Simulation summary

compound	space group	method	remark	result	observed
Bi<sub>6</sub>GeSe<sub>10</sub>	R-3m, rhombohedral	r²SCAN and r²SCAN+rVV10	has imaginary modes	high-frequency dielectric constant 17.0; real part of the refractive index 4.12; n<sub>max</sub> − n<sub>min</sub> 0.905; sub-bandgap reflectance 0.371; α<sub>e</sub> 96.4 Å³ per formula unit; highest polar LO phonon frequency 185 cm^-1	-
Bi2O3	P63mc	DFT-HSE06	-	high-frequency dielectric constant 6.68; real part of the refractive index 2.59; n<sub>max</sub> − n<sub>min</sub> 0.016; sub-bandgap reflectance 0.196; α<sub>e</sub> 11.9 Å³ per formula unit	Bi2O3 (monoclinic, P21/c): refractive index 2.45 (at 589 nm, only one index listed)
Al<sub>2</sub>MgCa<sub>4</sub>Si<sub>3</sub>O<sub>14</sub>	P1, triclinic	DFT-r2SCAN	-	high-frequency dielectric constant 2.79; ε<sub>ionic</sub> 7.57; real part of the refractive index 1.67; n<sub>max</sub> − n<sub>min</sub> 0.006; sub-bandgap reflectance 0.063; α<sub>e</sub> 27.0 Å³ per formula unit	Al2MgCa4Si3O14 (phase not stated): refractive index 1.652 (at 589 nm, along c)
BiS<sub>2</sub>	C2/m, monoclinic	r²SCAN and r²SCAN+rVV10	-	high-frequency dielectric constant 8.90; ε<sub>ionic</sub> 30.4; real part of the refractive index 2.98; n<sub>max</sub> − n<sub>min</sub> 0.640; sub-bandgap reflectance 0.248; α<sub>e</sub> 13.8 Å³ per formula unit	-